| Crystal | Space group | Theory | Remark | ΔH_mix relative to CsAsH (C2/m) and RbAsH (C2/m) [meV atom⁻¹] |
|---|---|---|---|---|
| CsRbAs₂H₂ | Cm, #8 | SOGGA11-X | doubtful: it includes the strain energy of another functional's geometry | 6.028 |